Calculated properties

Task: estimate the DFT-PBE result for a (11-20) slab of Al<sub>3</sub>As<sub>2</sub>Sb in No. 156 (10.3 Å thick film) (remark: doubtful: it includes the strain energy of another functional's geometry).
Answer: surface formation energy 0.58 J/m2

Q: What does DFT-PBEsol give for a (1 0 0) slab of PtZrSi<sub>2</sub> in No. 31 (4.1 Å thick film) (remark: doubtful: it includes the strain energy of another functional's geometry)?
A: The surface formation energy is 1.46 J/m2.

Q: What does DFT-PBE give for the (11-20) surface of In4GaP5 in R3m (8.2 Å film) (remark: doubtful: it includes the strain energy of another functional's geometry)?
A: The surface formation energy is 0.56 J/m2.

Q: What does DFT-PBEsol give for a (11-20) slab of Nb<sub>2</sub>CN in No. 156 (8.1 Å thick film)?
A: The surface formation energy is 1.70 J/m2.

Task: estimate the DFT-PBE result for a (11-20) slab of HfSrCO in No. 160 (3.4 Å thick film).
Answer: surface formation energy 1.03 J/m2

Task: estimate the PET-OMAD-S+D3(BJ) (machine-learned potential) result for a (11-20) slab of wurtzite copper(I) chloride (5.7 Å thick film).
Answer: surface formation energy 0.24 J/m2

Q: What does PET-OMat-S (machine-learned potential) give for a (10-10) slab of titanium (Ti) in No. 191 (5.1 Å thick film)?
A: The surface formation energy is 1.90 J/m2.
Measurements on Ti (phase not stated) find a mean surface energy of 1.7 J/m² (high temperature, printed temperature unit doubtful).

Task: estimate the SevenNet-l3i5 (machine-learned potential) result for a (11-20) slab of CoRh in No. 187 (5.2 Å thick film).
Answer: surface formation energy 2.16 J/m2

Q: What does DFT-PBEsol give for a (1 0 0) slab of NiCoHfSi<sub>2</sub> in No. 119 (7.4 Å thick film)?
A: The surface formation energy is 2.59 J/m2.

Task: estimate the DFT-PBE result for the (11-20) surface of Mg2PBr in R3m (4.2 Å film).
Answer: surface formation energy 0.31 J/m2

Task: estimate the PET-OMat-S (machine-learned potential) result for a (1 1 0) slab of tetragonal silver indium selenide (6.4 Å thick film).
Answer: surface formation energy 0.26 J/m2

Task: estimate the DFT-PBEsol result for a (1 0 0) slab of MoTiSi<sub>2</sub> in No. 44 (6.2 Å thick film).
Answer: surface formation energy 2.23 J/m2